DFT results

Within DFT (r2SCAN), tetragonal MgPd3Zn2 (P4/mmm) is found to have a states at the Fermi level per eV per atom of its element (Pd 4d) of 0.10 and a states at the Fermi level per eV per atom of its element (Zn 3d) of 0.006.

orthorhombic Ba3Pt2Bi3 (Cmcm) was studied in r2SCAN+rVV10, where its states at the Fermi level per eV per atom of its element (Ba 5d) equals 0.26, its states at the Fermi level per eV per atom of its element (Pt 5d) equals 0.32, its states at the Fermi level per eV per atom of its element (Bi 6s) equals 0.026 and its states at the Fermi level per eV per atom of its element (Bi 6p) equals 0.41.

Within DFT (r2SCAN), LaAl8 (I4/mmm) is found to have a states at the Fermi level per eV per atom of its element (La 5d) of 0.58, a states at the Fermi level per eV per atom of its element (La 4f) of 0.19 and a states at the Fermi level per eV per atom of its element (Al 3p) of 0.25.

Within DFT (r2SCAN), Mn7SnN2 (P4/mmm) is found to have a states at the Fermi level per eV per atom of its element (Mn 3d) of 0.52, a states at the Fermi level per eV per atom of its element (Sn 5s) of 0.019, a states at the Fermi level per eV per atom of its element (Sn 5p) of 0.30 and a states at the Fermi level per eV per atom of its element (N 2p) of 0.082.

monoclinic MgPd2Ga2 (C2/c) was studied in DFT (r2SCAN), where its states at the Fermi level per eV per atom of its element (Pd 4d) equals 0.17, its states at the Fermi level per eV per atom of its element (Ga 4s) equals 0.050 and its states at the Fermi level per eV per atom of its element (Ga 4p) equals 0.30.

Within DFT (r2SCAN), triclinic ScMg2In3 (P-1) is found to have a states at the Fermi level per eV per atom of its element (Sc 3d) of 1.08, a states at the Fermi level per eV per atom of its element (In 5s) of 0.075 and a states at the Fermi level per eV per atom of its element (In 5p) of 0.36.

WFe2Ni6 (C2/m) was studied in DFT (r2SCAN), where its states at the Fermi level per eV per atom of its element (W 5d) equals 0.90, its states at the Fermi level per eV per atom of its element (Fe 3d) equals 0.76 and its states at the Fermi level per eV per atom of its element (Ni 3d) equals 0.81.

Ti4NiN2 (Cmcm) was studied in DFT (r2SCAN), where its states at the Fermi level per eV per atom of its element (Ti 3d) equals 0.74, its states at the Fermi level per eV per atom of its element (Ni 3d) equals 0.69 and its states at the Fermi level per eV per atom of its element (N 2p) equals 0.069.

Y2RhAuAl4 (Amm2) was studied in DFT (r2SCAN), where its states at the Fermi level per eV per atom of its element (Y 4d) equals 0.62, its states at the Fermi level per eV per atom of its element (Rh 4d) equals 0.29, its states at the Fermi level per eV per atom of its element (Au 5d) equals 0.059 and its states at the Fermi level per eV per atom of its element (Al 3p) equals 0.28.

Within r2SCAN+rVV10, rhombohedral ZrBr (R-3m) is found to have a states at the Fermi level per eV per atom of its element (Zr 4d) of 0.30 and a states at the Fermi level per eV per atom of its element (Br 4p) of 0.006.

orthorhombic Y3PtCu3 (Imm2) was studied in DFT (r2SCAN), where its states at the Fermi level per eV per atom of its element (Y 4d) equals 1.10, its states at the Fermi level per eV per atom of its element (Pt 5d) equals 0.15 and its states at the Fermi level per eV per atom of its element (Cu 3d) equals 0.080.

AgPd2Te4 (Fd-3m) was studied in r2SCAN+rVV10, where its states at the Fermi level per eV per atom of its element (Ag 4d) equals 0.11, its states at the Fermi level per eV per atom of its element (Pd 4d) equals 0.45, its states at the Fermi level per eV per atom of its element (Te 5s) equals 0.051 and its states at the Fermi level per eV per atom of its element (Te 5p) equals 0.67.

tetragonal Sr2Ni3CuAs4 (P-4m2) was studied in DFT (r2SCAN), where its states at the Fermi level per eV per atom of its element (Sr 4d) equals 0.23, its states at the Fermi level per eV per atom of its element (Ni 3d) equals 0.64, its states at the Fermi level per eV per atom of its element (Cu 3d) equals 0.15, its states at the Fermi level per eV per atom of its element (As 4s) equals 0.037 and its states at the Fermi level per eV per atom of its element (As 4p) equals 0.37.

Y2Bi (I4/mmm) was studied in r2SCAN+rVV10, where its states at the Fermi level per eV per atom of its element (Y 4d) equals 1.05, its states at the Fermi level per eV per atom of its element (Bi 6s) equals 0.009 and its states at the Fermi level per eV per atom of its element (Bi 6p) equals 0.067.

tetragonal Y2Pt9Zn (P4/mmm) was studied in DFT (r2SCAN), where its states at the Fermi level per eV per atom of its element (Y 4d) equals 0.25, its states at the Fermi level per eV per atom of its element (Pt 5d) equals 0.79 and its states at the Fermi level per eV per atom of its element (Zn 3d) equals 0.010.

monoclinic Sr3CaPt (C2/c) was studied in r2SCAN+rVV10, where its states at the Fermi level per eV per atom of its element (Sr 4d) equals 0.53, its states at the Fermi level per eV per atom of its element (Ca 3d) equals 0.30 and its states at the Fermi level per eV per atom of its element (Pt 5d) equals 0.040.

Within DFT (r2SCAN), tetragonal LaPt2CuGa (I-4m2) is found to have a states at the Fermi level per eV per atom of its element (La 5d) of 0.44, a states at the Fermi level per eV per atom of its element (La 4f) of 0.082, a states at the Fermi level per eV per atom of its element (Pt 5d) of 0.27, a states at the Fermi level per eV per atom of its element (Cu 3d) of 0.13, a states at the Fermi level per eV per atom of its element (Ga 4s) of 0.080 and a states at the Fermi level per eV per atom of its element (Ga 4p) of 0.50.

Within DFT (r2SCAN), tetragonal Ba2Pd3GaSn4 (P-4m2) is found to have a states at the Fermi level per eV per atom of its element (Ba 5d) of 0.44, a states at the Fermi level per eV per atom of its element (Pd 4d) of 0.23, a states at the Fermi level per eV per atom of its element (Ga 4s) of 0.076, a states at the Fermi level per eV per atom of its element (Ga 4p) of 0.23, a states at the Fermi level per eV per atom of its element (Sn 5s) of 0.052 and a states at the Fermi level per eV per atom of its element (Sn 5p) of 0.48.

tetragonal Ta5VW4 (P4/mmm) was studied in DFT (r2SCAN), where its states at the Fermi level per eV per atom of its element (Ta 5d) equals 0.62, its states at the Fermi level per eV per atom of its element (V 3d) equals 1.25 and its states at the Fermi level per eV per atom of its element (W 5d) equals 0.74.

Within r2SCAN+rVV10, Ba4InP4 (P42/nmc) is found to have a states at the Fermi level per eV per atom of its element (Ba 5d) of 0.24, a states at the Fermi level per eV per atom of its element (In 5s) of 0.001, a states at the Fermi level per eV per atom of its element (In 5p) of 0.011 and a states at the Fermi level per eV per atom of its element (P 3p) of 1.64.

tetragonal LaRhPdSnSb (P4/nmm) was studied in DFT (r2SCAN), where its states at the Fermi level per eV per atom of its element (La 5d) equals 0.72, its states at the Fermi level per eV per atom of its element (La 4f) equals 0.098, its states at the Fermi level per eV per atom of its element (Rh 4d) equals 0.57, its states at the Fermi level per eV per atom of its element (Pd 4d) equals 0.17, its states at the Fermi level per eV per atom of its element (Sn 5s) equals 0.078 and its states at the Fermi level per eV per atom of its element (Sn 5p) equals 0.29.

hexagonal Nb4C2SbS (P-6m2) was studied in DFT (r2SCAN), where its states at the Fermi level per eV per atom of its element (Nb 4d) equals 0.72, its states at the Fermi level per eV per atom of its element (C 2p) equals 0.072, its states at the Fermi level per eV per atom of its element (Sb 5s) equals 0.022, its states at the Fermi level per eV per atom of its element (Sb 5p) equals 0.31 and its states at the Fermi level per eV per atom of its element (S 3p) equals 0.097.

Ni3RhTe8 (C2/m) was studied in r2SCAN+rVV10, where its states at the Fermi level per eV per atom of its element (Ni 3d) equals 0.45, its states at the Fermi level per eV per atom of its element (Rh 4d) equals 0.24, its states at the Fermi level per eV per atom of its element (Te 5s) equals 0.023 and its states at the Fermi level per eV per atom of its element (Te 5p) equals 0.39.

Within DFT (r2SCAN), rhombohedral GdHfN2 (R-3m) is found to have a states at the Fermi level per eV per atom of its element (Gd 5d) of 0.39, a states at the Fermi level per eV per atom of its element (Gd 4f) of 0.066, a states at the Fermi level per eV per atom of its element (Hf 5d) of 0.32 and a states at the Fermi level per eV per atom of its element (N 2p) of 0.078.